orthorhombic TiW3N4 (Imm2, no. 44), point defect N_i⁰, simulation box of 32 atoms
functional: DFT-PBEsol
electronic DOS in a window of about ±0.4 eV centered on the Fermi energy: 0.338 states/eV per atom

AgCu2, (11-20) film, parent-cubic {211} orientation, thickness of about 8 Å, with replacement of the outermost silver by aluminum
functional: HISS
remark: doubtful
WF: 4.25 eV

tetragonal CaMnSb2 (P4/nmm, no. 129), (100) surface plane, 10.7 Å thick
functional: rev-vdW-DF2
remark: not the ground state
net magnetization: 0.64 μB per atom

hexagonal YPtP (P-6m2, no. 187), (11-20) surface plane, 12.2 Å thick
functional: DFT (LDA)
electronic DOS in a window of about ±0.2 eV centered on the Fermi energy: 0.386 states/eV per atom

tetragonal TiPtO4 (I41md, no. 109), (110) surface plane, 13.8 Å thick
functional: r2SCAN+D3(BJ)
surface energy: 1.85 J m-2

CsVMo2O8, (10-10) film, t ≈ 15 Å, outermost Mo atoms replaced with Cr
functional: DFT-PBEsol
net magnetization: 0.17 μB per atom

alpha-Si3N4, point defect Re_Si (site 1 of 2), substitution level 1/12
functional: hybrid DFT (HSE06)
cell length a: 7.784 Å
cell length c: 5.697 Å
average distance from the impurity site to the 4 nearest atoms: 1.948 Å
change in cell volume per atom: 3.063 %

orthorhombic La2NiS (Cmcm, no. 63), point defect V_La⁰ (7-fold site), simulation box of 32 atoms
functional: DFT-PBEsol
remark: doubtful: it relaxed to a cell whose proportions differ from the given one's by over 8%
electronic DOS in a window of about ±0.4 eV centered on the Fermi energy: 0.707 states/eV per atom

cubic CaInF6 (Fm-3m, no. 225), (001) surface plane, 17.2 Å thick
functional: hybrid DFT (HSE06)
computed bandgap energy: 0.00 eV

tetragonal Sr4In2N (I41/amd, no. 141), point defect Ca_Sr (13-fold site), substitution level 1/16
functional: DFT (r2SCAN)
electronic DOS in a window of about ±0.4 eV centered on the Fermi energy: 0.417 states/eV per atom

hexagonal YMnC2 (P63/mmc, no. 194), (11-20) surface plane, 6.7 Å thick
functional: HISS
remark: doubtful: it includes the strain energy of another functional's geometry
surface energy: 1.93 J m-2

monoclinic VW3Co4Ge4 (Pm, no. 6)
functional: MACE-MPA-0 (machine-learned potential)
bulk modulus B: 229 GPa

monoclinic Hf3TaS2Te5Se (Pm, no. 6)
functional: rVV10
bulk modulus B: 31 GPa

orthorhombic SrGaBi (Pnma, no. 62), (100) surface plane, 12.5 Å thick
functional: PBEsol+D3(BJ)
remark: doubtful: it includes the strain energy of another functional's geometry
surface energy: 0.96 J m-2

tetragonal BaScAs (P4/nmm, no. 129)
functional: DFT-PBEsol
electronic DOS in a window of about ±0.4 eV centered on the Fermi energy: 1.083 states/eV per atom

ZrCuSn (P31m), neutral Cu-on-Sn antisite (3-fold site), 27-atom cell
functional: DFT-PBEsol
electronic DOS in a window of about ±0.4 eV centered on the Fermi energy: 0.507 states/eV per atom

tetragonal LaAu2Ag2 (I4/mmm, no. 139), (100) surface plane, 8.0 Å thick
functional: DFT-PBEsol
remark: doubtful
electronic DOS in a window of about ±0.2 eV centered on the Fermi energy: 0.490 states/eV per atom

trigonal Zr3Cr8Al (P3m1, no. 156), point defect V_Cr⁰ (site 2 of 4), pure-element reservoirs, 36-atom supercell
functional: DFT (LDA)
remark: doubtful: it includes the strain energy of another functional's geometry
E_form: 2.30 eV

YbCuSb2, (100) film, thickness ≈ 13 Å
functional: hybrid DFT (HSE06)
WF: 4.19 eV

tetragonal In2PbF4 (I4/mmm, no. 139), sheet, 1-layer-thick film
functional: DFT (LDA)
EA: 2.77 eV

rhombohedral Hf4NbC4N (R-3m, no. 166), point defect Ta_Hf (next to 6 C), substitution level 1/16
functional: DFT (r2SCAN)
cell length a: 3.240 Å
cell length c: 39.55 Å
average distance from the impurity site to the 6 nearest atoms: 2.272 Å
change in cell volume per atom: -0.640 %

hexagonal Ca2RhIn3 (P63/mmc, no. 194), (10-10) surface plane, 10.2 Å thick
functional: DFT-PBEsol
surface energy: 0.80 J m-2

delafossite RhPdO2
functional: r2SCAN-L
electronic DOS in a window of about ±0.4 eV centered on the Fermi energy: 0.247 states/eV per atom

scheelite-type LuVO4 (I41/a, no. 88)
functional: LDA+U
computed largest gap near E_F: 2.892 eV
computed energy gap between occupied and unoccupied states: 2.892 eV
expt.: LuVO4 (I41/amd): band gap = 3.8 eV (single crystal)

trigonal BeZnTe2 (P3m1, no. 156), (11-20) surface plane, 8.2 Å thick
functional: DFT-PBEsol
computed E_g^dir: 2.373 eV

hexagonal ScTiNi4Ga2 (P-6m2, no. 187), point defect V_Sc⁰, pure-element reservoirs, 32-atom supercell
functional: DFT (r2SCAN)
E_form: 4.33 eV

tetragonal Hf4CrN4 (I4/m, no. 87)
functional: mBEEF
net magnetization: 0.18 μB per atom

Mn4Co3 (R-3), Cr substituting for Mn (next to 6 Co and 2 Mn), 1 in 16
functional: DFT (r2SCAN)
remark: doubtful
substitutional energy: -0.21 eV

alpha-PbO2-type GeO2 (Pbcn), Se substituting for O, 1 in 16
functional: r2SCAN+D3(BJ)-ATM
substitutional energy: 7.12 eV

cubic Sc2AgGa (Fm-3m, no. 225)
functional: N12
electronic DOS in a window of about ±0.4 eV centered on the Fermi energy: 0.820 states/eV per atom

Zr4Se3Te5 (Pm)
functional: r2SCAN+D3(BJ)
electronic DOS in a window of about ±0.4 eV centered on the Fermi energy: 0.215 states/eV per atom

Ba2MgAu3Ge4 (P-4m2), Si substituting for Ge (site 1 of 3), 1 in 16
functional: DFT (r2SCAN)
electronic DOS in a window of about ±0.4 eV centered on the Fermi energy: 0.354 states/eV per atom